{"formula": "BaCdO2", "sg": "R-3m", "xc": "LDA", "mean electron effective mass [m_e]": 0.27}